We ran MACE-MPA-0 (machine-learned potential) on NiCoO2 (R-3m) (+3.6% biaxial strain in the (0001) plane, other dimensions held) (remark: without LO-TO splitting) and found that its highest phonon wavenumber at q = 0 (without LO–TO splitting) is 575 cm^-1.